Simulation summary

We ran GGA-PBEsol on LaMg$_{4}$Si$_{3}$ (lanthanum magnesium silicide) [#123] and found that its D(E) averaged from about 0.4 eV below to about 0.4 eV above E$_{F}$ is 0.319 states/eV per atom.

When InGaAl2O6 [R32] is calculated with LDA (remark: doubtful: it includes the strain energy of another functional's geometry), the formation energy is -2.6 eV atom⁻¹.

We ran GGA-PBE on a (11-20)-oriented surface of PdAu intermetallic [#187] (4.2 Å thick film) and found that its D(E) averaged from about 0.2 eV below to about 0.2 eV above E$_{F}$ is 1.168 states/eV per atom.

When Fe$_{4}$Ni intermetallic [#12] is calculated with MACE-MPA-0 (machine-learned potential), the modulus of rigidity (Hill average) is 75.97 GPa and the E$_{VRH}$ is 200.1 GPa.

When the (001) SnGe$_{2}$O$_{6}$ surface [#15] (7.9 Å thick film) is calculated with LAK, the ionization potential is 7.5 eV.

When TiVO3 [R3c] is calculated with LDA, the calculated E$_{gap}$ (HOMO-LUMO) is 0.058 eV.

When a (100)-oriented surface of Fe$_{5}$Ni$_{2}$ intermetallic [#12] (8.2 Å thick film) is calculated with EAM (force field), the surface energy is 1.7 J m⁻².

We ran LDA on a 2D slab of SnHfSe$_{2}$Te$_{2}$ [#6] (1-layer-thick film) and found that its cleaving energy is 0.2 J m⁻².

We ran GGA-PBEsol on a (100)-oriented surface of In$_{6}$Sn intermetallic [#12] (11.2 Å thick film) and found that its D(E) averaged from about 0.2 eV below to about 0.2 eV above E$_{F}$ is 0.580 states/eV per atom.

When PbSnZr$_{2}$Ba$_{4}$O$_{12}$ [#139] is calculated with GGA-PBE, the electron effective mass m* is 0.26 mₑ.

When a neutral v$_\text{In}$ center (3-fold site) in In$_{2}$NAs [#160] (-2% biaxial epitaxial strain on (0001) (ordered-phase indexing), 28-atom simulation cell, elemental phases as reference) is calculated with PET-OMat-S (machine-learned potential), the formation energy E$_{f}$ is 2.2 eV.

We ran LDA on a 2D slab of SnPtS$_{4}$ (tin platinum sulfide) [#10] (1-layer-thick film) and found that its ionization potential is 6.2 eV.

When a (100)-oriented surface of Ga$_{4}$AlAs$_{5}$ (gallium aluminum arsenide) [#44] (4.0 Å thick film) is calculated with HSE06@PBE, the calculated electronic band gap is 2.3 eV. Experiment gives Al0.2Ga0.8As (alloy, F-43m) a band gap of 1.76 eV (film, low temperature, -400 mV bias, photocurrent onset).

When IrPt$_{4}$ intermetallic [#87] is calculated with GGA-PBE, the formation energy is 0.0 eV atom⁻¹.

When InGaSc$_{4}$N$_{6}$ (indium gallium scandium nitride) [#8] is calculated with LAK (remark: doubtful: it includes the strain energy of another functional's geometry), the formation energy is -1.4 eV atom⁻¹.

When Ge substituting for Sn (3-fold site) in MgAu2PbSn2 [R3m] (25% Ge) is calculated with GGA-PBEsol, the unit cell dimension a is 4.540 Å, the c-axis length is 23.89 Å, the doped-site bond distance d$_{avg}$, averaged over the 3 nearest neighbours is 2.743 Å and the ΔV$_{atom}$/V$_{atom}$ is -2.351 %.